DFT results

According to HSE06, Al1 Ga1 Mg1 Se4 (I$\bar{4}$, #82) has an optical dielectric constant of 5.33, a refractive index n of 2.31, an optical anisotropy Δn of 0.047, a reflectance R (hν < E$_g$) of 0.156 and an electronic polarisability of 24.8 Å³ per formula unit.
According to HSE06, Ni2 O4 Pd1 (Cmmm, #65) has an optical dielectric constant of 5.61, a refractive index n of 2.37, an optical anisotropy Δn of 0.566, a reflectance R (hν < E$_g$) of 0.165 and an electronic polarisability of 10.8 Å³ per formula unit.